First-principles data

crystal	case	functional	remark	ΔE_removal at the most favorable site found, with any ligands drawn from the surface [eV]
initially bare CoSi2(111), ending in a Si-Co-Si trilayer, after adsorbing 12.8 H per nm²	removal of one surface atom as SiH4(g), 1.10 nm² supercell	r²SCAN+rVV10	not checked against measurements; an upper bound	2.89
initially clean monoclinic ZrO2(-111) with 10.5 HBr per nm² adsorbed	removal of one surface atom as H2O(g), 1.33 nm² supercell	r²SCAN+rVV10	not checked against measurements; a rebuilt layer, which a real surface needn't reach; an upper bound	0.81
initially bare Cu(110), after adsorbing 8.4 F per nm²	removal of one surface atom as CuF2(g), 0.72 nm² cell	RPBE//r²SCAN+rVV10	not checked against measurements; an upper bound	2.03
hydroxylated wurtzite ZnO(0001) with 5.6 bridging OH per nm², after replacing 3.7 OH per nm² by Br	removal of one surface atom as ZnBr2(g), 1.08 nm² supercell	r²SCAN+rVV10	not checked against measurements; an upper bound; the polar slab has an unscreened field	4.25
4H-SiC(0001), with one H on each top Si atom, after adsorbing 24.4 O per nm²	removal of one surface atom as SiO(g), 0.98 nm² supercell	HSE06//r²SCAN+rVV10	not checked against measurements; a rebuilt layer, which a real surface needn't reach; an upper bound; on the hexagonally stacked one of this polytype's two terraces	8.54
chlorine-modified In2O3(111) (bixbyite, bare starting surface, 5.1 substitutions/nm², each replacing one O with 2 Cl)	removal of one surface atom as InCl3(g), 1.78 nm² supercell	rev-vdW-DF2//r²SCAN+rVV10	not checked against measurements; a rebuilt layer, which a real surface needn't reach; an upper bound	0.89
rearranged, initially bare monoclinic HfO2(001) surface in which 2.8 O atoms per nm² have each been replaced by 2 F	removal of one surface atom as HfF4(g), 1.05 nm² supercell	r²SCAN+rVV10	not checked against measurements; an upper bound	6.99
Si(110):H (one H per top Si atom) after 4.8 nm⁻² of the H is displaced by Cl	removal of one surface atom as SiCl4(g), 1.25 nm² supercell	RPBE//r²SCAN+rVV10	not checked against measurements; an upper bound	3.91
initially clean cubic TaN(100) after adsorption of 15.6 Cl atoms per nm²	removal of one surface atom as TaCl5(g), 0.77 nm² supercell	r²SCAN+rVV10	not checked against measurements; a rebuilt layer, which a real surface needn't reach; an upper bound; r2SCAN+rVV10's magnetism here may be an artefact; the slab may be too thin; the starting surface has a lower form	7.05
initially clean diamond(100)-(2×1) with symmetric dimers after adsorption of 15.8 H atoms per nm²	removal of one surface atom as CH2(g), 1.01 nm² supercell	RPBE//r²SCAN+rVV10	not checked against measurements; an upper bound; r2SCAN+rVV10's magnetism here may be an artefact	9.41
Al(100) slab, initially bare, with F surface coverage of 25.1 atoms per square nanometre	removal of one surface atom as Al(g), 1.27 nm² supercell	r²SCAN+rVV10	not checked against measurements; a rebuilt layer, which a real surface needn't reach; an upper bound	4.54
initially bare RuAl(110), after adsorbing 8.0 O per nm²	removal of one surface atom as Ru(g), 1.00 nm² cell	RPBE//r²SCAN+rVV10	not checked against measurements; a rebuilt layer, which a real surface needn't reach; an upper bound; r2SCAN+rVV10's magnetism here may be an artefact	6.71
fluorinated rutile SnO2(110) (4.7 terminal F/nm², 4.7 bridging F/nm²) after replacement of 3.1 O/nm² with 2 F each	removal of one surface atom as SnF4(g), 1.29 nm² supercell	r²SCAN+rVV10	not checked against measurements; a rebuilt layer, which a real surface needn't reach; an upper bound; sensitive to the slab's thickness	1.20
Ir(111) slab, initially bare, with N surface coverage of 1.3 atoms per square nanometre	removal of one surface atom as Ir(g), 0.76 nm² supercell	RPBE//r²SCAN+rVV10	not checked against measurements; an upper bound	8.02
H-adsorbed AlN(10-10) (θ = 13.0 H/nm², initially adsorbate-free surface)	removal of one surface atom as NH3(g), 0.93 nm² supercell	HSE06//r²SCAN+rVV10	not checked against measurements; an upper bound	5.67
Ge(100)-p(2×2) + 6.3 H/nm², adsorbed on the bare buckled-dimer surface	removal of one surface atom as GeH4(g), 1.28 nm² supercell	r²SCAN+rVV10	not checked against measurements; an upper bound	4.45